Calculated properties

crystal	space group	system	theory	remark	lowest optical phonon frequency at Γ (imaginary shown as negative) [cm⁻¹]
AgIn3N2Se2	P-4m2	-	MACE-MPA-0 (machine-learned potential)	-	25.60
CuTlTe2	P-4m2	-	BEEF-vdW	-	30.53
TiIrGe	P-6m2	-	DFT (PBEsol)	-	108.4
BeO (beryllium monoxide)	P4_2/mnm	-1% isotropic strain within the (001) plane	PET-OMAD-S+D3(BJ) (machine-learned potential)	-	143.5
TaCoCu4	F-43m	-	hybrid DFT (HSE06)	-	63.97
Fe6Al2PN	C2/m	-	PET-OMat-S (machine-learned potential)	-	-111.9
Co3PdSe4S4	C2/m	-	rVV10	-	93.14
SrMn2Al9	P6/mmm	-	PET-OMat-S (machine-learned potential)	doubtful: it relaxed to a cell whose proportions differ from the given one's by over 8%	-61.76